Simulation summary

We ran Boltzmann equation in r²SCAN+U on PbCoSiO4 (space group P63) (temperature: 300) (remark: without scattering by spins) and found that its r2SCAN+U BTE lattice thermal conductivity κ_lat at room temperature, averaged over x, y and z is 1.09 W/mK, its lowest directional κL at room temperature (r2SCAN+U, phonon BTE) is 1.02 W/mK and its lattice thermal conductivity anisotropy κ_max/κ_min at room temperature (r2SCAN+U, BTE) is 1.10.
When Al2O6W (space group No. 136) (temperature: 300, grain: 20) is calculated with Boltzmann equation in r²SCAN+U, the r2SCAN+U BTE lattice thermal conductivity κ_lat at room temperature, averaged over x, y and z is 15.30 W/mK, the lowest directional κL at room temperature (r2SCAN+U, phonon BTE) is 14.37 W/mK, the lattice thermal conductivity anisotropy κ_max/κ_min at room temperature (r2SCAN+U, BTE) is 1.10, the r2SCAN+U BTE mode-averaged phonon linewidth normalized by frequency at room temperature is 1.30 %, the off-diagonal share of the phonon thermal conductivity at room temperature in an r2SCAN+U BTE calculation is 3.72 % and the mean phonon thermal conductivity κph at room temperature and 20 nm grain size calculated using r2SCAN with a Hubbard U correction is 5.4 W/mK.